First-principles data

| crystal | case | functional | remark | ¹⁷O quadrupolar coupling constant C_Q [MHz] |
|---|---|---|---|---|
| a-InGaZnO$_{4}$ (low density, 5.53 g/cc) | O atom (bonded to 2 In and 1 Ga; 3.20 Å from the defect) at an O vacancy (charge 0; the missing O was bonded to 2 In, 1 Ga and 1 Zn; nearest metals Zn at 1.5 Å, Ga at 1.6 Å, In at 2.3 Å, In at 2.6 Å and Zn at 3.8 Å) | HSE06 on r2SCAN geometries | such values missed their lab check; a learned potential made the glass | 3.54 |